Simulation summary

Crystal; Symmetry; Functional; Bulk modulus [GPa]; observed
NbAg₃Se₄; P4̄3m; r2SCAN+rVV10; 24; -
CoMn₂V₄Si; R3̄m; r2SCAN; 117; -
ReV₂; I4/mmm; LDA; 283; -
AgBi2O2(PO4); P21; r2SCAN+rVV10; 78; -
Ti₉PtO₂₀; Cmmm; r2SCAN; 240; -
Sn₂CuPd₅; Pbam; PBEsol; 173; -
Fe₂Co₂O₃N; Cmm2; r2SCAN; 155; -
ordered Mg₀.₈Zn₀.₂O; I4/m; r2SCAN+rVV10; 175; -
Ta₄TiAlLa₄TlO₂₀; P1̄; r2SCAN; 50; -
InBaCl; R3̄m; r2SCAN+rVV10; 34; -
Ta₉Zr₄C₁₁; P1̄; r2SCAN; 254; -
shcherbinaite (divanadium pentoxide); -; r2SCAN; 65; bulk modulus 50 GPa
Pt₇Ti₉N₂; Pm3̄m; PBEsol; 212; -
MgZn4Se5; Imm2; r2SCAN; 63; -
Sc₃CsO₅; P6̄m2; r2SCAN; 132; -
Bi₆Rh₂Ni; P2₁/c; r2SCAN; 86; -
NaMg₆AlGe₃O₁₄HF; P1̄; r2SCAN; 51; -
BiRh₂Sr₅; I4/mcm; r2SCAN; 32; -
Hf₆Ba₈O₁₉; P4/mmm; r2SCAN; 127; -
Sc₆PtCaI₁₂; R3̄; r2SCAN+rVV10; 23; -
LiRuTeO6; P-31c; r2SCAN; 75; -
IrSc₂Te₆; P3̄m1; r2SCAN+rVV10; 38; -
Ba₃₈O₃₉; I4/m; r2SCAN; 70; -
Er4Mg3Si2; P2/m; r2SCAN; 56; -